DFT results

1. MgGa2SnN4 (Pmm2): PBEsol lowest zone-center optical phonon frequency (negative if imaginary) 127.1 cm^-1, isotropic average of the lattice thermal conductivity tensor at room temperature 47.12 W m-1 K-1, isotopically pure lattice thermal conductivity κ_pure at room temperature, averaged over x, y and z 51.20 W m-1 K-1
2. SrPtAl (P-62m): HSE12s lowest zone-center optical phonon frequency (negative if imaginary) 41.80 cm^-1
3. HfSiCSn (R3m): PET-OMat-S (machine-learned potential) lowest zone-center optical phonon frequency (negative if imaginary) 54.43 cm^-1
4. HfNb3O6 (R-3): PBEsol lowest zone-center optical phonon frequency (negative if imaginary) 117.9 cm^-1